First-principles data

formula, system, method, remark, isotropic ²⁹Si hyperfine coupling a [MHz], axial ²⁹Si hyperfine coupling b (A∥ = a + 2b) [MHz]
4H-silicon carbide, "vanadium at the Si position neighboring a vacant C site, 4H polytype, charge -2, spin 1/2, on the hexagonal site of C and the quasi-cubic site of Si, about Cs symmetry, nucleus: Si with 3 C at 1.92 to 1.96 Å and 1 V at 2.58 Å, 2.58 Å from the atom with the most spin, mean of 2 alike", r2SCAN on HSE06 geometries, the isotropic part lacks core polarization, 91.7, 4.86